DFT (r2SCAN) gives Hf2Pd3Au in P4mm a mean interband ε2 from 800 to 2500 nm of 20. DFT (r2SCAN) gives EuIr2Ge2 in I4/mmm a mean interband ε2 from 800 to 2500 nm of 24. DFT (r2SCAN) predicts that U2Ga3Al in P63/mmc has a mean interband ε2 from 800 to 2500 nm of 51. DFT (r2SCAN) predicts that CeScSi-type GdTiGe has a mean interband ε2 from 800 to 2500 nm of 19. DFT (r2SCAN) predicts that Hf3Zr3GeSb2 in P-62m has a mean interband ε2 from 800 to 2500 nm of 34. DFT (r2SCAN) gives Ca2HfTaAs4 in P2/m a mean interband ε2 from 800 to 2500 nm of 12. DFT (r2SCAN) gives HfRu2IrB in P4/mmm a mean interband ε2 from 800 to 2500 nm of 16. DFT (r2SCAN) gives Ca2CuSi2 in C2/m a mean interband ε2 from 800 to 2500 nm of 9.8. DFT (r2SCAN) predicts that Sc2HfPt3 in Immm has a mean interband ε2 from 800 to 2500 nm of 30. DFT (r2SCAN) gives Y3CuAl3Sn2 in P-62m a mean interband ε2 from 800 to 2500 nm of 21. DFT (r2SCAN) predicts that Pd3AuAl4 in R3 has a mean interband ε2 from 800 to 2500 nm of 23. DFT (r2SCAN) gives Sc5Se7 in C2/m a mean interband ε2 from 800 to 2500 nm of 4.2. DFT (r2SCAN) predicts that Hf3Pd5 in P4/mmm has a mean interband ε2 from 800 to 2500 nm of 26. DFT (r2SCAN) gives RaGa2 in P6/mmm a mean interband ε2 from 800 to 2500 nm of 24. DFT (r2SCAN) gives Y2Pd2B2CN in P4mm a mean interband ε2 from 800 to 2500 nm of 8.7. DFT (r2SCAN) predicts that V4C2PS in P-6m2 has a mean interband ε2 from 800 to 2500 nm of 47. DFT (r2SCAN) predicts that CuP2 in Pna21 has a mean interband ε2 from 800 to 2500 nm of 22. DFT (r2SCAN) gives HfTaGa in Fmmm a mean interband ε2 from 800 to 2500 nm of 31. r2SCAN+rVV10 predicts that La4CSb2 in I4/mmm has a mean interband ε2 from 800 to 2500 nm of 13. DFT (r2SCAN) predicts that MgV2Ir3 in P4/mmm has a mean interband ε2 from 800 to 2500 nm of 42. DFT (r2SCAN) gives TiWC2 in R-3m a mean interband ε2 from 800 to 2500 nm of 46. DFT (r2SCAN) gives ScRuSb in P-62m a mean interband ε2 from 800 to 2500 nm of 18. DFT (r2SCAN) gives Ti10BSb6 in P-31m a mean interband ε2 from 800 to 2500 nm of 36. DFT (r2SCAN) gives TiIr2Ga2 in Pmmn a mean interband ε2 from 800 to 2500 nm of 27.